Simulation summary

formula & space group & functional & bulk modulus B [GPa] \\
\hline
MgBeZnTe$_{3}$ & P3m1 & DFT-PBEsol & 47 \\
Rh3In4 & R-3m & DFT-PBEsol & 141 \\
SrPd2GeP & I4mm & DFT-PBEsol & 102 \\
NbMo$_{2}$AlC$_{2}$ & P6$_{3}$/mmc & DFT-PBEsol & 237 \\
ordered Mg$_{0.5}$Zn$_{0.5}$Se$_{0.5}$Te$_{0.5}$ & R3m & DFT-PBEsol & 49 \\
ZrIn$_{2}$Al & I4/mmm & DFT-PBEsol & 95 \\
SnGe3Se8 & P-4 & PET-MAD-S 1.6 (machine-learned potential) & 19 \\
W2Co6Al3Cu & I4mm & DFT-r2SCAN & 232 \\
In2Ga4P3Bi3 & P3m1 & DFT-PBEsol & 52 \\
La4Ga2Al & R-3m & SevenNet-0 (machine-learned potential) & 37 \\
La$_{3}$Zn$_{2}$Si & Cmmm & PET-OMat-S (machine-learned potential) & 51 \\
Hf$_{3}$Rh$_{6}$Zn$_{2}$Ga & Immm & PET-MAD-S 1.6 (machine-learned potential) & 204 \\
TiZn$_{2}$Si & P4/mmm & DFT-PBEsol & 130 \\
LiInGeF6 & P312 & PET-MAD-S 1.6 (machine-learned potential) & 31 \\
MgAg2Zn3 & P6/mmm & HISS & 76 \\
Sn3Si7 & Imm2 & PET-MAD-S 1.6 (machine-learned potential) & 69 \\